Calculated properties

compound & space group & system & method & remark & surface energy σ [J m-2] \\
\hline
SrPt$_{2}$InSb & P2$_{1}$/m & (010) slab, 9.0 Å slab & HSE06 & doubtful: it includes the strain energy of another functional's geometry & 0.78 \\
Ca$_{2}$Rh & I4/mcm & (101) slab, 11.5 Å slab & HSE06 & doubtful: it includes the strain energy of another functional's geometry & 0.70 \\
Ti$_{2}$Co$_{3}$Al & Cmmm & (100) slab, 4.1 Å slab & PBEsol & - & 2.26 \\
CaLa$_{2}$Pt$_{2}$PdSn$_{3}$ & Amm2 & (010) slab, 13.1 Å slab & PET-OMat-S (machine-learned potential) & - & 0.91 \\
Ti$_{3}$MoC$_{3}$N & R3m & (11$\bar{2}$0) slab, 7.6 Å slab & HSE12s & doubtful: it includes the strain energy of another functional's geometry & 3.42 \\
Na$_{5}$BrI$_{4}$ & I4/mmm & (110) slab, 12.7 Å slab & PBEsol & - & 0.11 \\
La$_{3}$In$_{2}$ & Immm & (010) slab, 11.1 Å slab & MACE-MPA-0 (machine-learned potential) & - & 0.80 \\
BaRhPd$_{2}$Ga$_{4}$ & R$\bar{3}$m & (11$\bar{2}$0) slab, 6.4 Å slab & PBEsol & - & 1.02 \\
Ce2Si7 & Cmmm & (110) surface, 22.8 Å film & r2SCAN+SOC & doubtful: it includes the strain energy of another functional's geometry & 1.05 \\
Ni5Ge & Cmmm & (100) surface, 10.6 Å film & MACE-MPA-0 (machine-learned potential) & - & 2.34 \\
AgCu$_{3}$ & Imma & (001) slab, 22.1 Å slab & HSE06 & doubtful: it includes the strain energy of another functional's geometry & 0.92 \\
CuSn$_{2}$ & Pnma & (001) slab, 17.6 Å slab & PET-MAD-S 1.6 (machine-learned potential) & - & 0.36 \\
RhNi3Al4 & P4/mmm & (110) surface, 6.1 Å film & PET-OMat-S (machine-learned potential) & - & 1.57 \\
MnNi$_{5}$ & P$\bar{6}$2m & (10$\bar{1}$0) slab, 14.8 Å slab & PBEsol & - & 2.80 \\
NaAuI3 & C2/m & (010) surface, 8.1 Å film & mBEEF & doubtful: it includes the strain energy of another functional's geometry & 0.03 \\
ZrPo & P6$_{3}$/mmc & (10$\bar{1}$0) slab, 13.0 Å slab & r²SCAN & - & 0.27 \\